First-principles data

monoclinic Cd6SSe2Te3 (Pm) by BEEF-vdW (remark: doubtful: it includes the strain energy of another functional's geometry) → ΔEf -0.5 eV atom⁻¹
tetragonal AgCu2SbTe4 (I-42m), +1.5% biaxial strain in the (110) plane by r²SCAN+D3(BJ) → calculated band gap Eg 0.0 eV
trigonal MgLaNi2P2 (P-3m1), -1.5% biaxial strain in the (11-20) plane, other dimensions held by MACE-MPA-0 (machine-learned potential) (remark: without LO-TO splitting) → ω_max(Γ) 316 cm⁻¹
triclinic ordered In0.5Ga0.25Al0.25Sb0.75As0.25 (P1), +1% biaxial strain in the (001) plane by PET-MAD-S 1.6 (machine-learned potential) → wavenumber of the lowest-lying optical phonon at the Brillouin zone centre (negative if imaginary) 52.73 cm⁻¹
Ag2P2O7 (C2/m) by r2SCAN meta-GGA → ΔEf -1.5 eV atom⁻¹
rhombohedral CdAlPSe (R3m) by HSE06 hybrid DFT → calculated band gap Eg 2.4 eV
monoclinic LuTaSe4 (C2/c) by DFT (PBEsol) → atomic volume 23 Å3/atom
Ag2ZnGa2 (P-3m1) by DFT (PBEsol) → atomic volume 18 Å3/atom